compound	case	method	remark	result
decomposition of chemisorbed or physisorbed CH$_2$C to surface-bound CHC and H on Hf/N-terminated HfN(100)	-	optB88-vdW//rev-vdW-DF2	not checked against measurements; the program warned about an electronic state	reaction energy with each species adsorbed separately -0.42 eV
H-transfer step from adsorbed CH$_3$CH$_2$CH$_3$ to the Ru(10$\bar{1}$5) surface, CH$_3$CH$_2$CH$_3$* → CH$_3$CH$_2$CH$_2$* + H*	-	RPBE//rev-vdW-DF2	not checked against measurements	reaction energy with each species adsorbed separately -0.21 eV
β-Si$_3$N$_4$(0001) with surface group densities of 6.0 nm⁻² (OH) and 6.0 nm⁻² (NH)	reaction aniline → NHPh* + H* (by N-H scission, opening one of the surface's Si-N bonds), 1.50 nm² cell	r²SCAN+rVV10	not checked against measurements; the slab has a lower form	reaction energy from the separated reactants to the adsorbed products 1.03 eV
the reaction MoO2F2* + Zn* → MoO2F* + ZnF* on Mo(110)	-	RPBE//rev-vdW-DF2	this method puts whole depositions too far uphill	reaction energy with each species adsorbed separately 0.09 eV
amorphous SiO$_2$ with 4.1 OH/nm²	reaction O-H* + Ru(tmm)(CO)3 → O-Ru(CO)3(tmm·H)* (Ru(tmm)(CO)3 = tricarbonyl(trimethylenemethane)ruthenium) at a full inhibitor layer of trimethoxy(propyl)silane (bound by Si(nPr)(OMe)3 + H* → SiC5H13O2* + CH4O; 2.8 per nm²), less one molecule per cell,, 1.45 nm² cell	optB88-vdW//r²SCAN+rVV10	not checked against measurements; one patch of a glass that a learned potential made; the slab has a lower form	reaction energy from the separated reactants to the adsorbed products -0.61 eV
H-covered Si(001)-2×1	reaction H* + H* → H2(g) (recombinative desorption; both atoms leave one Si atom) with both atoms from the first of two neighbouring top atoms that aren't dimerised (SiH-H and SiH-H), 2.36 nm² cell	ωB97M-V//r²SCAN+rVV10 with a CCSD(T) cluster correction	not checked against measurements	reaction energy ΔE$_r$ to the isolated products 1.91 eV; E$_{rxn}$, adsorbed final state, no desorption 2.12 eV
surface reaction H$_2$* + I* → HI* + H* on the Si-terminated TaSi$_2$(10$\bar{1}$2) surface	-	optB88-vdW//rev-vdW-DF2	not checked against measurements; the surface itself rearranges	reaction energy with each species adsorbed separately 1.04 eV
C$_2$H$_2$(ads) → 2 CH(ads) on Ir(111) with 3.9 preadsorbed C atoms per nm²	1.03 nm² cell	rev-vdW-DF2	not checked against measurements; the search may have missed a lower arrangement of the layer	reaction energy with each species adsorbed separately -0.20 eV
amorphous Al$_2$O$_3$ with 7.2 OH/nm²	reaction [C2H5O]* + HfCl4 → Cl* + [C2H5O]HfCl3 at a full inhibitor layer of ethanol (bound by EtOH + OH* → C2H5O* + H2O; 5.4 per nm²), 1.11 nm² cell	r²SCAN+rVV10	not checked against measurements; one patch of a glass that a learned potential made; the slab has a lower form	energy of the separated products relative to the separated reactants -0.30 eV
Si(111) surface with all other surface sites capped by H	reaction Br* + H* → HBr(g) (recombinative desorption) at two neighbouring top atoms (Si-Br and Ge-H), 1.15 nm² cell	RPBE//r²SCAN+rVV10	not checked against measurements; a state with two lone dangling bonds may have a lower, spin-polarized form	reaction energy ΔE$_r$ to the isolated products 2.50 eV; E$_{rxn}$, adsorbed final state, no desorption 2.36 eV; energy cost of desorbing the gaseous product from the surface 0.13 eV
SiH$_3$SiH$_2$SiH$_2$* → SiH$_3$SiH$_2$* + SiH$_2$* on TiSi(210) (Si-term., b < c < a)	-	RPBE//rev-vdW-DF2	not checked against measurements; an adsorbate has partly split	reaction energy with each species adsorbed separately -0.15 eV
H-transfer step from adsorbed CH$_3$OH to the Rh(111) surface, CH$_3$OH* → CH$_3$O* + H*	-	rev-vdW-DF2	not checked against measurements	reaction energy with each species adsorbed separately -0.20 eV